DFT results

## OH-covered m-HfO2(-111) with 2.3 nm⁻² on-top and 2.3 nm⁻² bridge-bonded OH, after one-for-one Br-for-OH exchange of 3.1 OH nm⁻², 1.31 nm² surface cell
r2SCAN+rVV10 results
q_Hf from Bader analysis before modification, averaged over surface Hf that will bond to 1 added Br: 2.72 e
mean atoms-in-molecules (AIM) Bader charge after the modification for surface Hf having 1 added Br in its coordination shell: 2.69 e
pre-modification average Hf–O back-bond distance (bonds that remain unbroken) at surface Hf sites that bind 1 added Br: 2.151 Å
mean d(Hf–O) of intact back bonds, post-modification, surface Hf with 1 added Br: 2.137 Å

## Si0.5Ge0.5(100)-2×1 with one H per dimer atom, post-replacement of 4.9 H/nm² with F, 1.23 nm² surface cell
r2SCAN+rVV10 results
remark: a rebuilt layer, which a real surface needn't reach; one random arrangement of the alloy
average Bader charge before modification on lifted surface Si bonded to 3 added F: 0.96 e
mean Bader charge on the modified surface, lifted Si bonded to 3 added F: 2.60 e

## initially bare Ge(100), with buckled dimers (p(2×2)), after adsorbing 1.6 HF per nm², 1.28 nm² cell
r2SCAN+rVV10 results
q_Ge from Bader analysis before modification, averaged over surface Ge that will bond to 1 added F: 0.10 e
mean atoms-in-molecules (AIM) Bader charge after the modification for surface Ge having 1 added F in its coordination shell: 0.68 e
mean d(Ge–Ge) of intact back bonds, pre-modification, surface Ge receiving 1 added F: 2.528 Å
post-modification average Ge–Ge back-bond distance (unbroken bonds) at surface Ge sites with 1 added F: 2.473 Å

## initially clean (10-10) facet of wurtzite-phase ZnO with HF adsorbed to an areal density of 1.5 × 10¹⁴ cm⁻², 1.34 nm² surface cell
r2SCAN+rVV10 results
q_Zn from Bader analysis before modification, averaged over surface Zn that will bond to 1 added F: 1.24 e
mean atoms-in-molecules (AIM) Bader charge after the modification for surface Zn having 1 added F in its coordination shell: 1.36 e
pre-modification average Zn–O back-bond distance (bonds that remain unbroken) at surface Zn sites that bind 1 added F: 1.888 Å
mean d(Zn–O) of intact back bonds, post-modification, surface Zn with 1 added F: 1.980 Å